Crystal; Space group; System; Method; Remark; D(E) averaged from about 0.2 eV below to about 0.2 eV above E_F [states/eV per atom]
Pb5Bi2O2; P4/mmm; in the unit cell of Ba5Bi2O2; DFT-LDA; doubtful; 0.170